First-principles data

revPBE+D3(BJ) predicts that In1 Na1 Se2 (space group R3̄m) (+2.4% axial strain along [11̄00] at fixed cross-section) has an energy relative to the unstrained cell of 3.885 meV/atom and a uniaxial stress, positive in tension of 2.119 GPa.
PBE predicts that zinc-blende GaAs (space group F-43m) (+2.25% shear strain between [110] and [001]) has an energy relative to the unstrained cell of 1.914 meV/atom and a shear stress of 1.136 GPa.
SevenNet-l3i5 (machine-learned potential) gives SnSi3Ge4 (space group R3m) (-0.75% biaxial strain in the (0001) plane) an energy relative to the unstrained cell of 1.025 meV/atom and a mean in-plane stress, positive in tension of -0.955 GPa.
PET-MAD-S 1.6+D3(BJ) (machine-learned potential) gives Mo2 S5 Se3 W2 (space group P3m1) ((0001)-plane biaxial strain: +1.2%) an energy relative to the unstrained cell of 4.568 meV/atom and a mean in-plane stress, positive in tension of 3.126 GPa.
PET-MAD-S 1.6 (machine-learned potential) predicts that Al1 Ti1 W1 (space group Fmm2) (-2.4% axial strain in the [010] direction) has an energy relative to the unstrained cell of 6.784 meV/atom and a uniaxial stress, positive in tension of -5.634 GPa.
PBE gives ordered NbAs₀.₂₅P₀.₇₅ (space group C2) (+2.4% axial strain along [010] at fixed cross-section) an energy relative to the unstrained cell of 6.871 meV/atom and a uniaxial stress, positive in tension of 5.636 GPa.
PET-MAD-S 1.6 (machine-learned potential) gives SrPbGeO4 (space group P212121) (+1.5% biaxial strain in the (010) plane) an energy relative to the unstrained cell of 3.100 meV/atom and a mean in-plane stress, positive in tension of 2.067 GPa.
MACE-MPA-0+D3(BJ) (machine-learned potential) predicts that ordered AlSe₀.₇₅S₀.₂₅ (space group P3m1) (+2.4% biaxial (0001) strain at constant perpendicular cell length) has an energy relative to the unstrained cell of 10.03 meV/atom and a mean in-plane stress, positive in tension of 2.526 GPa.
MACE-MPA-0 (machine-learned potential) predicts that Fe1 Mn1 Ni6 (space group P4/mmm) (+1.2% axial strain in the [001] direction) has an energy relative to the unstrained cell of 0.924 meV/atom and a uniaxial stress, positive in tension of 2.227 GPa.
SevenNet-l3i5 (machine-learned potential) gives Cr2 K3 Na1 O8 (space group P3̄m1) (-3% axial strain in the [0001] direction) an energy relative to the unstrained cell of 2.923 meV/atom and a uniaxial stress, positive in tension of -1.950 GPa.
MACE-MPA-0 (machine-learned potential) gives Li2 Nb1 O6 Ta1 (space group R3̄) (+1.6% axial strain in the [11̄00] direction) an energy relative to the unstrained cell of 1.900 meV/atom and a uniaxial stress, positive in tension of 3.433 GPa.
MACE-MPA-0 (machine-learned potential) predicts that ordered Si₀.₆₂₅Ge₀.₃₇₅ (space group P4̄3m) ((111)-plane biaxial strain: +2.4%) has an energy relative to the unstrained cell of 12.35 meV/atom and a mean in-plane stress, positive in tension of 3.682 GPa.